DFT results

formula, space group, system, method, remark, result
ReB3 (10-10), "P-6m2, #187", -, RPBE, -, C adsorption energy (RPBE) 1.70 eV; O adsorption energy (RPBE) -0.45 eV; difference in energy of adsorption (C minus O) at the GGA-RPBE level 2.15 eV
Sr2PbO4, "Pbam, #55", "element: O, temperature: 1200, vacancies: 2", "PET-OMAD corrected by PBEsol, by classical dynamics", perhaps an upper limit, "log10 of the O tracer diffusion coefficient (or its upper bound) at 1200 K with 2% O vacancies, from MD with a DFT-corrected potential -6.96 cm²/s"
Pd6S, "P-3m1, #164", -, r²SCAN, -, average volume per atom 16.1 A^3/atom
LiGdHg7Zn7Se8S8, "Cm, #8", -, r2SCAN+rVV10, -, average volume per atom 23.6 A^3/atom